{"formula": "ordered In2Se2.5S0.5", "sg": "C2/m", "xc": "r²SCAN+rVV10", "spectral reflectance R(λ) at 450 nm [%]": 36, "spectral reflectance R(λ) at 550 nm [%]": 32, "spectral reflectance R(λ) at 633 nm [%]": 30, "spectral reflectance R(λ) at 650 nm [%]": 30}
{"formula": "Y5Ge4", "sg": "Cmce", "xc": "r²SCAN", "spectral reflectance R(λ) at 450 nm [%]": 39, "spectral reflectance R(λ) at 550 nm [%]": 43, "spectral reflectance R(λ) at 633 nm [%]": 44, "spectral reflectance R(λ) at 650 nm [%]": 44}
{"formula": "MnFeCo2", "sg": "P4/mmm", "xc": "r²SCAN", "spectral reflectance R(λ) at 450 nm [%]": 55, "spectral reflectance R(λ) at 550 nm [%]": 53, "spectral reflectance R(λ) at 633 nm [%]": 54, "spectral reflectance R(λ) at 650 nm [%]": 54}
{"formula": "PtAgAu4", "sg": "Cmc21", "xc": "r²SCAN", "spectral reflectance R(λ) at 450 nm [%]": 55, "spectral reflectance R(λ) at 550 nm [%]": 61, "spectral reflectance R(λ) at 633 nm [%]": 65, "spectral reflectance R(λ) at 650 nm [%]": 67}
{"formula": "TbPdSb", "sg": "P63/mmc", "xc": "r²SCAN", "spectral reflectance R(λ) at 450 nm [%]": 40, "spectral reflectance R(λ) at 550 nm [%]": 51, "spectral reflectance R(λ) at 633 nm [%]": 50, "spectral reflectance R(λ) at 650 nm [%]": 50}
{"formula": "Pt2HfGe", "sg": "Cmcm", "xc": "r²SCAN", "spectral reflectance R(λ) at 450 nm [%]": 50, "spectral reflectance R(λ) at 550 nm [%]": 50, "spectral reflectance R(λ) at 633 nm [%]": 48, "spectral reflectance R(λ) at 650 nm [%]": 47}
{"formula": "MgTaPd14", "sg": "P4/mmm", "xc": "r²SCAN", "spectral reflectance R(λ) at 450 nm [%]": 63, "spectral reflectance R(λ) at 550 nm [%]": 64, "spectral reflectance R(λ) at 633 nm [%]": 67, "spectral reflectance R(λ) at 650 nm [%]": 66}
{"formula": "NaCu6Se4", "sg": "R-3m", "xc": "r²SCAN", "spectral reflectance R(λ) at 450 nm [%]": 21, "spectral reflectance R(λ) at 550 nm [%]": 32, "spectral reflectance R(λ) at 633 nm [%]": 29, "spectral reflectance R(λ) at 650 nm [%]": 26}
{"formula": "YSc2MgC", "sg": "P4/mmm", "xc": "r²SCAN", "spectral reflectance R(λ) at 450 nm [%]": 48, "spectral reflectance R(λ) at 550 nm [%]": 49, "spectral reflectance R(λ) at 633 nm [%]": 43, "spectral reflectance R(λ) at 650 nm [%]": 43}
{"formula": "Ca3PdZn3", "sg": "C2/m", "xc": "r²SCAN", "spectral reflectance R(λ) at 450 nm [%]": 62, "spectral reflectance R(λ) at 550 nm [%]": 64, "spectral reflectance R(λ) at 633 nm [%]": 69, "spectral reflectance R(λ) at 650 nm [%]": 71}
{"formula": "Ti2RuZn", "sg": "P4/mmm", "xc": "r²SCAN", "spectral reflectance R(λ) at 450 nm [%]": 52, "spectral reflectance R(λ) at 550 nm [%]": 59, "spectral reflectance R(λ) at 633 nm [%]": 54, "spectral reflectance R(λ) at 650 nm [%]": 54}
{"formula": "CaPt2In", "sg": "P63/mmc", "xc": "r²SCAN", "spectral reflectance R(λ) at 450 nm [%]": 52, "spectral reflectance R(λ) at 550 nm [%]": 49, "spectral reflectance R(λ) at 633 nm [%]": 54, "spectral reflectance R(λ) at 650 nm [%]": 55}
{"formula": "In4Sn", "sg": "C2/m", "xc": "r²SCAN", "spectral reflectance R(λ) at 450 nm [%]": 87, "spectral reflectance R(λ) at 550 nm [%]": 87, "spectral reflectance R(λ) at 633 nm [%]": 86, "spectral reflectance R(λ) at 650 nm [%]": 86}
{"formula": "Sr2Au4Ga3Si", "sg": "P-4m2", "xc": "r²SCAN", "spectral reflectance R(λ) at 450 nm [%]": 65, "spectral reflectance R(λ) at 550 nm [%]": 66, "spectral reflectance R(λ) at 633 nm [%]": 66, "spectral reflectance R(λ) at 650 nm [%]": 67}
{"formula": "MgTiPt", "sg": "P-3m1", "xc": "r²SCAN", "spectral reflectance R(λ) at 450 nm [%]": 47, "spectral reflectance R(λ) at 550 nm [%]": 57, "spectral reflectance R(λ) at 633 nm [%]": 58, "spectral reflectance R(λ) at 650 nm [%]": 57}
{"formula": "BaPt2InSn", "sg": "P4/nmm", "xc": "r²SCAN", "spectral reflectance R(λ) at 450 nm [%]": 43, "spectral reflectance R(λ) at 550 nm [%]": 64, "spectral reflectance R(λ) at 633 nm [%]": 69, "spectral reflectance R(λ) at 650 nm [%]": 69}